monoclinic hafnium(IV) oxide [P21/c, No. 14], N dopant on an O site paired with Li at an interstitial site (N_O–Li_i), charge -1, spin 1/2, on the O site with 4 Hf at a mean 2.20 Å, about C1 symmetry, nucleus: Hf with 7 O at 2.04 to 2.26 Å, 5.76 Å from the atom with the most spin by DD-PBE0 on HSE06 geometries (remark: hardly checked against measurements for such a metal; this charge is never the stable one; the orbital term is left out, and may be large; the isotropic part lacks core polarization) → isotropic hyperfine coupling constant of ¹⁷⁷Hf 16.5 MHz, ¹⁷⁷Hf dipolar HFC A_dip (A∥ = A_iso + 2A_dip) -0.55 MHz